Calculated properties

According to PBEsol on HSE06 geometries, a Ga dangling bond (backed by three N) with added O (charge -1; 0.2 Å into the GaN from the interface at the Ga face (0001) of GaN; nearest its centre are Ga at 1.0 Å, O at 1.0 Å and N at 2.1 Å) in a stack of SiO2 on the polar faces of GaN (remark: atoms' shifts narrowly missed their lab check; one small model of the interface) has a defect-induced initial-state Ga 2p CLS of a single atom at 1.0 Å from the centre of the defect of -0.08 eV, a defect-induced initial-state N 1s binding-energy shift for one atom 2.1 Å from the defect center (lower-valued of 2 site types at that distance) of -1.01 eV, a defect-induced chemical shift of the nitrogen 1s binding energy (initial state, one atom, higher-valued of 2 environments at 2.1 Å from the defect centre) of -0.73 eV, a defect-induced initial-state Ga 2p binding-energy shift for one atom 2.2 Å from the defect center (lower-valued of 2 site types at that distance) of -1.09 eV, a defect-induced chemical shift of the gallium 2p binding energy (initial state, one atom, higher-valued of 2 environments at 2.2 Å from the defect centre) of -1.01 eV and a defect-induced initial-state O 1s CLS of a single atom at 2.9 Å from the centre of the defect of -0.76 eV.
According to PBEsol on HSE06 geometries, an N vacancy (charge +1; 3.3 Å into the GaN from the interface at the N face (000-1) of GaN; nearest its centre are Ga at 1.9 Å, Ga at 1.9 Å and Ga at 2.0 Å) in a stack of Si$_{3}$N$_{4}$ on polar GaN surfaces (remark: atoms' shifts narrowly missed their lab check; one small model of the interface) has a defect-induced Ga 2p XPS binding energy shift in the initial-state approximation, averaged over 2 atoms located 1.9 Å from the center of the defect of 0.74 eV, a defect-induced initial-state Ga 2p CLS of a single atom at 2.0 Å from the centre of the defect of 0.78 eV, a defect-induced initial-state Ga 2p CLS of a single atom at 2.5 Å from the centre of the defect of 1.03 eV, a defect-induced initial-state N 1s CLS of a single atom at 3.0 Å from the centre of the defect of 0.81 eV, a defect-induced ΔE$_{B}$(N 1s) (initial state, averaged over 2 atoms 3.1 Å from the defect center, lower of 2 distinct values there) of 0.41 eV and a defect-induced ΔE$_{B}$(N 1s) (initial state, averaged over 2 atoms 3.1 Å from the defect center, higher of 2 distinct values there) of 0.46 eV.
At the PBEsol on HSE06 geometries level, interstitial H (charge -1; 2.7 Å into the GaN from the interface at the Ga face (0001) of GaN; nearest its centre are H at 0.0 Å, Ga at 1.8 Å and Ga at 1.9 Å) in a stack of Al$_{2}$O$_{3}$/GaN(0001) (remark: atoms' shifts narrowly missed their lab check; one small model of the interface; the glass has partly ordered) shows a defect-induced initial-state Ga 2p CLS of a single atom at 1.8 Å from the centre of the defect of -0.65 eV, a defect-induced initial-state Ga 2p CLS of a single atom at 1.9 Å from the centre of the defect of -0.60 eV, a defect-induced initial-state Ga 2p CLS of a single atom at 2.0 Å from the centre of the defect of -0.57 eV, a defect-induced initial-state N 1s binding-energy shift for one atom 2.3 Å from the defect center (lower-valued of 2 site types at that distance) of -0.58 eV, a defect-induced ΔE$_{B}$(N 1s) (initial state, averaged over 2 atoms 2.3 Å from the defect center, higher of 2 distinct values there) of -0.52 eV and a defect-induced initial-state N 1s binding-energy shift for one atom 2.4 Å from the defect center (lower-valued of 2 site types at that distance) of -0.76 eV.